Computed values

When InSbSe (Cm, no. 8) is calculated with r2SCAN+rVV10, the first-order pressure coefficient of the electronic gap is 28.0 meV/GPa, the calculated volume deformation potential of the band gap a_V is -0.56 eV and the B is 19.9 GPa.
When BiNiRhO6 (P42nm) is calculated with r2SCAN+U, the first-order pressure coefficient of the electronic gap is -19.3 meV/GPa, the calculated volume deformation potential of the band gap a_V is 3.29 eV, the calculated rate of change of the minimum vertical gap with the natural logarithm of volume is 1.24 eV, the volume dependence of the magnetic moment, ∂ln m/∂ln V is 0.57 and the B is 171 GPa.
When CoNiLiF₆ (P4₂nm, no. 102) is calculated with r2SCAN+U, the first-order pressure coefficient of the electronic gap is -18.3 meV/GPa, the calculated volume deformation potential of the band gap a_V is 1.67 eV, the calculated rate of change of the minimum vertical gap with the natural logarithm of volume is 1.38 eV, the volume dependence of the magnetic moment, ∂ln m/∂ln V is 0.05 and the B is 91.3 GPa.
We ran r²SCAN on HfH2S (R3m) and found that its first-order pressure coefficient of the electronic gap is -10.8 meV/GPa, its calculated volume deformation potential of the band gap a_V is 1.39 eV, its calculated rate of change of the minimum vertical gap with the natural logarithm of volume is 1.40 eV and its B is 128 GPa.